DFT results

a 5-atom Ir cluster on Si(111), with one CH3 on each top Si atom, lowest form found, unreacted with the surface by r2SCAN+rVV10 (remark: this method missed its lab check; rests on an intact structure that is metastable against reacting with the surface) -> energy per atom relative to the bulk metal 3.66 eV, binding energy per atom against free atoms (positive if bound) 3.92 eV, energy to split into adsorbed clusters of 3 and 2 atoms 4.99 eV
Ta_4 on clean Ti-terminated TiN(111), lowest-energy geometry found, no chemical reaction with the support by r2SCAN+rVV10 (remark: this method missed its lab check; the slab's magnetism may be an artefact) -> energy per atom relative to the bulk metal 1.20 eV, binding energy per atom against free atoms (positive if bound) 7.11 eV, energy to split into adsorbed clusters of 2 and 2 atoms 1.47 eV
adsorbed cobalt cluster of 6 atoms on single-layer WS₂, lowest-energy geometry found, no chemical reaction with the support by r2SCAN+rVV10 (remark: this method missed its lab check; rests on an intact structure that is metastable against reacting with the surface; the reference is hcp Co, though this method puts fcc lower) -> energy per atom relative to the bulk metal 1.97 eV
Ir5 cluster on defective freestanding 1L-MoS₂, with 1 of every 16 top-face S atoms missing, lowest-energy geometry found, no chemical reaction with the support by PBEsol (remark: the same calculation in r2SCAN+rVV10 missed its lab check; rests on an intact structure that is metastable against reacting with the surface) -> energy per atom relative to the bulk metal 2.23 eV, binding energy per atom against free atoms (positive if bound) 6.14 eV
a 6-atom Cu cluster on bare InP(110), lowest form found, unreacted with the surface by r2SCAN+rVV10 (remark: this method missed its lab check; may include a change of the surface itself; an atom lies within the surface; rests on an intact structure that is metastable against reacting with the surface) -> energy per atom relative to the bulk metal 0.89 eV, binding energy per atom against free atoms (positive if bound) 3.25 eV, energy to split into adsorbed clusters of 4 and 2 atoms -0.04 eV, energy to split into adsorbed clusters of 3 and 3 atoms 0.53 eV
Ni_5 cluster on α-cristobalite SiO₂(101) functionalized with F at 4.9 per nm², lowest-energy geometry found, no chemical reaction with the support by PBEsol (remark: the same calculation in r2SCAN+rVV10 missed its lab check; a lower flat form between the capping groups may have been missed; the program warned about an electronic state; a cluster changed between flat and heaped in this method) -> energy per atom relative to the bulk metal 2.44 eV, binding energy per atom against free atoms (positive if bound) 3.02 eV
Rh_2 on unpassivated Ge(100) p(2×2) (buckled-dimer reconstruction), putative ground state, reactive adsorption included by rev-vdW-DF2 (remark: the same calculation in r2SCAN+rVV10 missed its lab check; may include a change of the surface itself; an atom lies within the surface; it reacts with the surface, and a lower structure may well be missing) -> energy per atom relative to the bulk metal 0.17 eV, binding energy per atom against free atoms (positive if bound) 5.94 eV
a 6-atom Cu cluster on bare α-MoO3(010), lowest form found, unreacted with the surface by r2SCAN+rVV10 (remark: this method missed its lab check; may include a change of the surface itself) -> energy per atom relative to the bulk metal 1.00 eV, binding energy per atom against free atoms (positive if bound) 3.14 eV, energy to split into adsorbed clusters of 4 and 2 atoms -0.08 eV, energy to split into adsorbed clusters of 3 and 3 atoms 0.44 eV
a 2-atom Ir cluster on bare Si0.5Ge0.5(100), with buckled dimers (p(2×2)), lowest form found, including any reaction with the surface by r2SCAN+rVV10 (remark: this method missed its lab check; may include a change of the surface itself; an atom lies within the surface; it reacts with the surface, and a lower structure may well be missing) -> energy per atom relative to the bulk metal 0.76 eV, binding energy per atom against free atoms (positive if bound) 6.81 eV